Calculated properties

crystal & system & functional & remark & result \\
\hline
amorphous InGaZnO4 of low density (5.24 g/cm³) & In atom (bonded to 4 O at 2.04 to 2.10 Å), defect-free, quenched sample 8 & HSE06 on r2SCAN geometries & such values missed their lab check, which had only other elements; a learned potential made the glass & ¹¹⁵In NQCC (C_Q) -219 MHz \\
amorphous mixed oxide of indium, gallium and zinc in the atomic proportions 2:1:1 & In atom (bonded to 5 O; 3.27 Å from the defect) at interstitial H (charge +1; as a hydroxyl; nearest metals Zn at 2.5 Å, In at 2.6 Å, In at 2.7 Å, In at 2.9 Å and In at 3.2 Å) & DFT (r2SCAN) & such values missed their lab check, which had only other elements; a learned potential made the glass; the sign means little, as η is near 1 & ¹¹⁵In NQCC (C_Q) 181 MHz; quadrupolar asymmetry 0.97 \\